Computed values

When a Te$_{\mathrm{Sc}}$ center in scheelite scandium vanadate (1 in 10) is calculated with r2SCAN, the substitution energy is 9.19 eV.
We ran PET-OMat-S (machine-learned potential) on a Sc$_{\mathrm{Ca}}$ center (9-fold site) in Ca$_3$Ni$_2$Ga$_3$ (P2$_1$/m) (1 in 12) and found that its substitution energy is -0.18 eV.
We ran PBEsol on a Mo$_{\mathrm{Ti}}$ center in TiRu$_2$NiAl$_2$ (P4mm) (1 in 4) and found that its substitution energy is 1.87 eV.
When a P$_{\mathrm{Se}}$ center in Sb$_2$Se$_2$Te (R$\bar{3}$m) (1 in 14) is calculated with r2SCAN+D3(BJ), the substitution energy is 1.18 eV.
When a Nb$_{\mathrm{Hf}}$ center in HfZr$_3$WC$_5$ (R3m) (1 in 4) is calculated with PET-OMAD-S (machine-learned potential) (remark: doubtful: the cells may differ in a second way, such as a distortion that only some of them made, so their differences needn't come from the stated change), the substitution energy is 0.65 eV.
We ran SevenNet-l3i5 (machine-learned potential) on Cd substituting for Ga in BaGaBO3F2 (P63/m) (1 in 6) and found that its substitution energy is 3.53 eV.
When a Ge$_{\mathrm{Al}}$ center in Co$_3$PtAl$_4$ (P4/mmm) (1 in 16) is calculated with r2SCAN, the substitution energy is 1.51 eV.
We ran SevenNet-l3i5 (machine-learned potential) on a Co$_{\mathrm{Cu}}$ center in ScPd$_2$Cu (P4/mmm) (1 in 8) and found that its substitution energy is 0.64 eV.
When a P$_{\mathrm{Te}}$ center (site 1 of 2) in ordered HfS$_{0.4}$Se$_{1.2}$Te$_{0.4}$ (P3m1) (1 in 6) is calculated with LDA (remark: doubtful: it includes the strain energy of another functional's geometry), the substitution energy is 0.91 eV.
When Ir substituting for In in chalcopyrite CuInSe2 (I-42d) (1 in 8) is calculated with HSE06 (remark: doubtful: it includes the strain energy of another functional's geometry), the substitution energy is 3.26 eV.
When a S$_{\mathrm{Cl}}$ center in Na$_3$CrCl$_6$ (P$\bar{3}$1c) (1 in 24) is calculated with r2SCAN (remark: doubtful), the substitution energy is 2.66 eV.
We ran HSE06 on an In$_{\mathrm{Cd}}$ center in Rb$_2$CaCdF$_6$ (Fm$\bar{3}$m) (1 in 4) (remark: doubtful: it includes the strain energy of another functional's geometry) and found that its substitution energy is 1.18 eV.